Computed values

- shorted metal-ferroelectric-metal structure of Pca2_1 Hf0.5Zr0.5O2(111) with Ru(0001) as top and bottom electrodes, 6 cation planes thick, ordered alloy, hcp Ru strained to fit the film, abrupt single-domain model, polarization counted from cubic fluorite, with 1/4 O added for each outermost cation at its top interface: LDA on r2SCAN+rVV10 geometries (remark: not checked against measurements; such voltages were far off in lab checks, mostly with the wrong sign) (φn^top − φn^bottom)/e at zero displacement field 0.00 V